Q: What does r²SCAN give for a neutral S vacancy in Hf6NS (space group P-31c) (32-atom cell, from the pure elements)?
A: The formation energy is 3.36 eV.